ZnC2O4·2H2O in C2/c by r²SCAN+SOC → SOC-induced valence-band spin splitting 0.00 meV, valence-band spin-splitting coefficient α 0.00 eV Å, spin splitting ΔCB 0.00 meV, spin-splitting coefficient α for conduction electrons 0.00 eV Å
tetragonal Rb4ZrS4 in P42/nmc by r²SCAN+SOC → SOC-induced valence-band spin splitting 0.00 meV, valence-band spin-splitting coefficient α 0.00 eV Å, spin splitting ΔCB 0.00 meV, spin-splitting coefficient α for conduction electrons 0.00 eV Å
triclinic C10H14O5 in P-1 by r²SCAN+SOC → SOC-induced valence-band spin splitting 0.00 meV, valence-band spin-splitting coefficient α 0.00 eV Å, spin splitting ΔCB 0.00 meV, spin-splitting coefficient α for conduction electrons 0.00 eV Å
monoclinic K(H2SO4)(HSO4) in P21/c by r²SCAN+SOC → SOC-induced valence-band spin splitting 0.00 meV, valence-band spin-splitting coefficient α 0.00 eV Å, spin splitting ΔCB 0.00 meV, spin-splitting coefficient α for conduction electrons 0.00 eV Å
monoclinic LiGaI4 in P21/c by r²SCAN+SOC → SOC-induced valence-band spin splitting 0.00 meV, valence-band spin-splitting coefficient α 0.00 eV Å, spin splitting ΔCB 0.00 meV, spin-splitting coefficient α for conduction electrons 0.00 eV Å
monoclinic C4H4CdN4O6 in P21/c by r²SCAN+SOC → SOC-induced valence-band spin splitting 0.00 meV, valence-band spin-splitting coefficient α 0.00 eV Å, spin splitting ΔCB 0.00 meV, spin-splitting coefficient α for conduction electrons 0.00 eV Å
monoclinic SrMg3GeN4 in Cm by r²SCAN+SOC → SOC-induced valence-band spin splitting 0.00 meV, spin splitting ΔCB 0.00 meV
trigonal Cs2PdTeO6 in P-3m1 by r²SCAN+SOC → SOC-induced valence-band spin splitting 0.00 meV, valence-band spin-splitting coefficient α 0.00 eV Å, spin splitting ΔCB 0.00 meV, spin-splitting coefficient α for conduction electrons 0.00 eV Å
tetragonal YNbO4 in I41/amd by r²SCAN+SOC → SOC-induced valence-band spin splitting 0.00 meV, valence-band spin-splitting coefficient α 0.00 eV Å, spin splitting ΔCB 0.00 meV, spin-splitting coefficient α for conduction electrons 0.00 eV Å
monoclinic PbSnAt4 in P2/m by r²SCAN+SOC → SOC-induced valence-band spin splitting 0.00 meV, valence-band spin-splitting coefficient α 0.00 eV Å, spin splitting ΔCB 0.00 meV, spin-splitting coefficient α for conduction electrons 0.00 eV Å
tetragonal Na2RaP2 in I4/mmm by r²SCAN+SOC → SOC-induced valence-band spin splitting 0.00 meV, valence-band spin-splitting coefficient α 0.00 eV Å, spin splitting ΔCB 0.00 meV, spin-splitting coefficient α for conduction electrons 0.00 eV Å
trigonal RbLiThCl6 in P-31c by r²SCAN+SOC → SOC-induced valence-band spin splitting 0.00 meV, valence-band spin-splitting coefficient α 0.00 eV Å, spin splitting ΔCB 0.00 meV, spin-splitting coefficient α for conduction electrons 0.00 eV Å
YOF in Pbca by r²SCAN+SOC → SOC-induced valence-band spin splitting 0.00 meV, valence-band spin-splitting coefficient α 0.00 eV Å, spin splitting ΔCB 0.00 meV, spin-splitting coefficient α for conduction electrons 0.00 eV Å
monoclinic Ba2Ca(PO4)2 in C2/m by r²SCAN+SOC → SOC-induced valence-band spin splitting 0.00 meV, valence-band spin-splitting coefficient α 0.00 eV Å, spin splitting ΔCB 0.00 meV, spin-splitting coefficient α for conduction electrons 0.00 eV Å
orthorhombic Na2MgTe2 in Ibam by r²SCAN+SOC → SOC-induced valence-band spin splitting 0.00 meV, valence-band spin-splitting coefficient α 0.00 eV Å, spin splitting ΔCB 0.00 meV, spin-splitting coefficient α for conduction electrons 0.00 eV Å
orthorhombic S8O in Pca21 by r²SCAN+SOC → SOC-induced valence-band spin splitting 0.00 meV, spin splitting ΔCB 0.00 meV
orthorhombic RbLi2TaSe4 in Ama2 by r²SCAN+SOC → SOC-induced valence-band spin splitting 0.00 meV, valence-band spin-splitting coefficient α 0.05 eV Å, spin splitting ΔCB 43 meV, spin-splitting coefficient α for conduction electrons 0.22 eV Å
monoclinic Ag3NbBr2Cl6 in C2/m by r²SCAN+SOC → SOC-induced valence-band spin splitting 0.00 meV, valence-band spin-splitting coefficient α 0.00 eV Å, spin splitting ΔCB 0.00 meV, spin-splitting coefficient α for conduction electrons 0.00 eV Å
tetragonal Zr2FePtBi2 in I-42d by r²SCAN+SOC → SOC-induced valence-band spin splitting 0.00 meV, spin splitting ΔCB 0.00 meV
PbZnO2 in Pmn21 by r²SCAN+SOC → SOC-induced valence-band spin splitting 2 meV, spin splitting ΔCB 230 meV, spin-splitting coefficient α for conduction electrons 3.1 eV Å
triclinic C12H13N5O2S in P-1 by r²SCAN+SOC → SOC-induced valence-band spin splitting 0.00 meV, valence-band spin-splitting coefficient α 0.00 eV Å, spin splitting ΔCB 0.00 meV, spin-splitting coefficient α for conduction electrons 0.00 eV Å
triclinic Y3TaO7 in P1 by r²SCAN+SOC → SOC-induced valence-band spin splitting 8 meV, valence-band spin-splitting coefficient α 0.09 eV Å, spin splitting ΔCB 120 meV
C4H10Cl2S2Zn in P21/c by r²SCAN+SOC → SOC-induced valence-band spin splitting 0.00 meV, valence-band spin-splitting coefficient α 0.00 eV Å, spin splitting ΔCB 0.00 meV, spin-splitting coefficient α for conduction electrons 0.00 eV Å
K2Ag2SiS4 in Fddd by r²SCAN+SOC → SOC-induced valence-band spin splitting 0.00 meV, valence-band spin-splitting coefficient α 0.00 eV Å, spin splitting ΔCB 0.00 meV, spin-splitting coefficient α for conduction electrons 0.00 eV Å
rhombohedral MgZrO3 in R3c by r²SCAN+SOC → SOC-induced valence-band spin splitting 13 meV, spin splitting ΔCB 23 meV
monoclinic RbTl2TaF8 in P2/m by r²SCAN+SOC → SOC-induced valence-band spin splitting 0.00 meV, valence-band spin-splitting coefficient α 0.00 eV Å, spin splitting ΔCB 0.00 meV, spin-splitting coefficient α for conduction electrons 0.00 eV Å
tetragonal Cs3Na2I3Cl2 in I4/mmm by r²SCAN+SOC → SOC-induced valence-band spin splitting 0.00 meV, valence-band spin-splitting coefficient α 0.00 eV Å, spin splitting ΔCB 0.00 meV, spin-splitting coefficient α for conduction electrons 0.00 eV Å
monoclinic C10H14AgNO6S in P21 by r²SCAN+SOC → SOC-induced valence-band spin splitting 0.00 meV, spin splitting ΔCB 0.00 meV
monoclinic SrICl in P21/m by r²SCAN+SOC → SOC-induced valence-band spin splitting 0.00 meV, valence-band spin-splitting coefficient α 0.00 eV Å, spin splitting ΔCB 0.00 meV, spin-splitting coefficient α for conduction electrons 0.00 eV Å
tetragonal Zr3Ni4Bi4 in I-42m by r²SCAN+SOC → SOC-induced valence-band spin splitting 41 meV, valence-band spin-splitting coefficient α 0.56 eV Å, spin splitting ΔCB 0.00 meV, spin-splitting coefficient α for conduction electrons 0.08 eV Å
LiBiF6 in R-3 by r²SCAN+SOC → SOC-induced valence-band spin splitting 0.00 meV, valence-band spin-splitting coefficient α 0.00 eV Å, spin splitting ΔCB 0.00 meV, spin-splitting coefficient α for conduction electrons 0.00 eV Å
K3TlBr4 in I4/mmm by r²SCAN+SOC → SOC-induced valence-band spin splitting 0.00 meV, valence-band spin-splitting coefficient α 0.00 eV Å, spin splitting ΔCB 0.00 meV, spin-splitting coefficient α for conduction electrons 0.00 eV Å